SnHfNb2S8 (P2/m), neutral Nb vacancy (site 1 of 2), 24-atom cell, from the pure elements | rev-vdW-DF2 (remark: doubtful: it includes the strain energy of another functional's geometry) | formation energy: 4.48 eV
Hf5Sb3 (Fmmm), neutral Hf_i, 32-atom simulation cell, Hf-rich chemical potentials | MACE-MPA-0 (machine-learned potential) | formation energy: 3.81 eV
MgPb2SSe2 (P3m1), neutral V_Mg, 24-atom supercell, referenced to the pure elements | PBEsol | formation energy: 3.50 eV
PtAu2Zn (P4/mmm), neutral V_Au, 32-atom supercell, referenced to the pure elements | r2SCAN+SOC | formation energy: 0.82 eV
CaRh2Ge2 (P4/nmm), neutral Rh vacancy (4-fold site), 30-atom cell, from the pure elements | PET-OMat-S (machine-learned potential) | formation energy: 1.80 eV
ordered Ge2.5Si4.5C (Pmm2), neutral V_Ge (next to 2 C and 2 Si), 32-atom supercell, referenced to the pure elements | r2SCAN+SOC (remark: doubtful: it includes the strain energy of another functional's geometry) | formation energy: 2.72 eV
Zr3Nb2N5 (C2/m), neutral H_i, 30-atom supercell, referenced to the pure elements | r²SCAN | formation energy: 1.36 eV
HfPt6Ag (P4/mmm), neutral Pt vacancy (next to 4 Ag and 8 Pt), 32-atom cell, from the pure elements | r2SCAN+SOC (remark: doubtful: it includes the strain energy of another functional's geometry) | formation energy: 1.46 eV
CsNaPb2Br6 (R3), neutral Pb vacancy (site 2 of 2), 40-atom cell, from the pure elements | MACE-MPA-0 (machine-learned potential) | formation energy: 3.06 eV
Pd3AgZn (C2/m), neutral C_i, 30-atom supercell, referenced to the pure elements | r2SCAN+D3(BJ) | formation energy: 1.96 eV
In2GaTe3 (P-3m1), neutral In_i, 24-atom supercell, referenced to the pure elements | LAK (remark: doubtful: it includes the strain energy of another functional's geometry) | formation energy: 1.94 eV
YCrPt6 (P4/mmm), neutral Y_Pt (next to 8 Pt and 4 Y), 32-atom supercell, referenced to the pure elements | HSE06 (remark: doubtful: it includes the strain energy of another functional's geometry) | formation energy: -0.37 eV
NbWS3Te (Pm), neutral S vacancy (site 2 of 3), 36-atom cell, from the pure elements | r2SCAN-L (remark: doubtful: it includes the strain energy of another functional's geometry) | formation energy: 2.95 eV
Cu5Ge (Cmmm), neutral Ge_Cu (site 1 of 3), 36-atom simulation cell, Ge-rich chemical potentials | HSE06 (remark: doubtful: it includes the strain energy of another functional's geometry) | formation energy: 0.74 eV
Ti8C2N3 (C2/m), neutral N vacancy (site 2 of 2), 26-atom cell, from the pure elements | r²SCAN | formation energy: 4.87 eV
Ca2RhPd3Ge4 (P-4m2), neutral Rh_i, 40-atom supercell, referenced to the pure elements | HSE06 (remark: doubtful: it includes the strain energy of another functional's geometry) | formation energy: 0.81 eV